Compound	Case	Theory	Remark	Result
bare Mo(110) surface	reaction Et* + H* → C2H6 (ligand's removal by adsorbed hydrogen; following C2H6 → Et* + H*), 1.12 nm² cell	RPBE//r2SCAN+rVV10	not checked against measurements	overall reaction energy, products separated 0.05 eV; reaction energy to the adsorbed products, before desorption 0.32 eV; ΔE_des of the gaseous product -0.27 eV
the reaction cyclo[C(C(CH)(CH2))CH(O)CHC(C)CHCH]* → cyclo[C(C(C)(CH2))CH(O)CHC(C)CHCH]* + H* on Ru(0001)	-	rev-vdW-DF2	not checked against measurements	ΔE_rxn (species adsorbed separately) -0.26 eV